Simulation summary

PBEsol gives Ag2SiS3 [Cc, no. 9] (at 4 GPa) (remark: without LO-TO splitting) a highest zone-center phonon of 590 cm⁻¹. r²SCAN gives Mg2As2S4BrCl [Cm] (on the lattice of Mg2Sb2S4BrCl) (remark: without LO-TO splitting) a highest zone-center phonon of 387 cm⁻¹. PET-OMAD-S (machine-learned potential) predicts that intermetallic NiAl [P213, no. 198] (remark: without LO-TO splitting) has a highest zone-center phonon of 388 cm⁻¹. PBEsol predicts that W2Ta2Si7Ge [I4mm, no. 107] (remark: without LO-TO splitting) has a highest zone-center phonon of 405 cm⁻¹. LDA gives ZrTe [I41md] (remark: without LO-TO splitting) a highest zone-center phonon of 221 cm⁻¹. PET-OMat-S (machine-learned potential) gives intermetallic TaPt8 [I4/mmm, no. 139] (+1.6% uniaxial strain along [100], other dimensions held) (remark: without LO-TO splitting) a highest zone-center phonon of 166 cm⁻¹. r²SCAN gives Lu2HfO5 [C2/c] (on the lattice of Lu2TiO5) (remark: without LO-TO splitting) a highest zone-center phonon of 803 cm⁻¹. r²SCAN predicts that intermetallic Mg3Au2Cu [Cmmm, no. 65] (remark: without LO-TO splitting) has a highest zone-center phonon of 287 cm⁻¹. PBEsol predicts that intermetallic Ir3Ga2Al [P4/mmm, no. 123] (+0.75% biaxial strain in the (001) plane) (remark: without LO-TO splitting) has a highest zone-center phonon of 365 cm⁻¹. PBEsol gives cubic perovskite CsCdCl3 (remark: without LO-TO splitting) a highest zone-center phonon of 236 cm⁻¹. rVV10 gives indium lead telluride (InPbTe) [R-3m, no. 166] (remark: without LO-TO splitting) a highest zone-center phonon of 155 cm⁻¹. HSE06 predicts that intermetallic Ti2TaSn [Cmcm, no. 63] (remark: without LO-TO splitting) has a highest zone-center phonon of 298 cm⁻¹.